Calculated properties

A two-dimensional structure of SnSO4 (biaxial in-plane strain ε = -1%) was studied in DFT-PBE, where its E_vac − E_VBM equals 8.0 eV. La2S3 (Pnma) (+1.5% biaxial strain in the (001) plane) was studied in HSE03, where its calculated lowest direct bandgap equals 1.428 eV. As measured, unstrained La2S3 (γ, Th3P4-defect structure, I-43d) has an optical gap of 2.9 eV.